DFT results

clean (001) face of HfO2 in the monoclinic phase, Cl atom (bonded to Si; one of 2 alike) of intact adsorbed SiCl4, coverage 0.95 per nm²; HSE06 ΔSCF on r2SCAN+rVV10 geometries (remark: its lab check passed, but had no case like this; the surface is metastable, as it has a lower form; at best metastable, as a reacted form is lower); BE(Cl 2p3/2) relative to E_vac of the surface prior to adsorption (single-line experimental calibration) 203.20 eV
pristine Cu(111), Cl atom (bonded to C, and to Cu of the surface) of intact adsorbed CH3Cl, coverage 1.14 per nm²; RPBE ΔSCF on r2SCAN+rVV10 geometries; Cl 2p3/2 core-level binding energy relative to E_F (calibrated against one experimental peak) 200.12 eV
NH2- and NH-covered beta-phase Si3N4(0001) (6.0 and 6.0 per nm², respectively), Cl atom (in Cl2OV; bonded to V; one of 2 alike) of the adsorbed product of the step N-H* + VOCl3 → N-VOCl2* + HCl, coverage 0.67 per nm²; HSE06 ΔSCF on r2SCAN+rVV10 geometries (remark: its lab check passed, but had no case like this; the product may have lower forms; less sure, as electrons probably drifted into a level that the hole pulls down); BE(Cl 2p3/2) relative to E_vac of the surface prior to adsorption (single-line experimental calibration) 203.38 eV
Si(100)-(2×1):H,OH with one of each on every dimer and all OH along the same edge of the row, Cl atom (bonded to Si of the surface) of reacted SnCl4 (split into Cl3Sn (on Si) and Cl (on Si)), coverage 0.85 per nm²; PBEsol ΔSCF on r2SCAN+rVV10 geometries (remark: its lab check passed, but had no case like this; the surface is metastable, as it has a lower form; other products may be lower); BE(Cl 2p3/2) relative to E_vac of the surface prior to adsorption (single-line experimental calibration) 203.66 eV